| Formula | Symmetry | Case | Functional | Remark | Result |
|---|---|---|---|---|---|
| Al2TeSe | Cm | - | optB88-vdW | doubtful | mean electron effective mass 0.42 electron masses |
| In4Te2SeS | P3m1 | P3m1 order with 12% unlike pairs | LDA | doubtful: it includes the strain energy of another functional's geometry | energy relative to the P3m1 order with 25% unlike pairs -0.392 meV/atom |